RPBE on r2SCAN geometries gives Os on Pt's site at the top of the slip by 1/6[11-2] on (111) in Pt [Fm-3m] (remark: not checked against measurements) a segregation energy (on the site nearest the fault plane, negative if bound) of 0.023 eV and a segregation energy (on the lowest site near the fault, negative if bound) of -0.034 eV.

ωB97M-V/C-PCM//B3LYP-D4 predicts that aqueous-phase Si–N bond breaking by H3PO4 in silicon nitride modeled by the SiF3-NHSiH3 cluster (with 2 extra explicit water molecules and 1 M etchant, via an associative route) (remark: this method missed its lab check; the change with temperature is unreliable; rough, as its top isn't a saddle; ωB97M-V's Si-N barriers are far below those from measured etch rates) has a log10 of the Eyring rate per bond in s⁻¹ (80 °C, 1 mol/L of etchant) of 5.5 and a log10 of the Eyring rate per bond in s⁻¹ (160 °C, 1 mol/L of etchant) of 6.3.

r2SCAN+rVV10 predicts that the band of the C-H stretch of CH bonded to two C and Hf (5 modes per cell) at the reacting site after the step HfCp(NMe2)3 → Hf(C5H5)(NMe2)2* + NMe2* on pristine Si(100) in the p(2×2) asymmetric-dimer structure (simulation cell of 1.2 nm²) (remark: the product may have lower forms) has a harmonic wavenumber (intensity-weighted mean) of 3158 cm-1, an anharmonic wavenumber (Morse estimate) of 3022 cm-1 and a harmonic wavenumber with D in place of H of 2340 cm-1.

HISS gives the Ni_Zn defect in zincblende ZnTe (net spin moment: 2 μB for charge 0, 1 μB for charge -1) (remark: this method missed its lab check) a transition level above valence band (0/-1) of 1.06 eV and a transition level below conduction band (0/-1) of 1.57 eV.